First-principles data

TaAl5 (P4/mmm, tetragonal) by DFT-PBEsol -> volume per atom 16.2 Å³/atom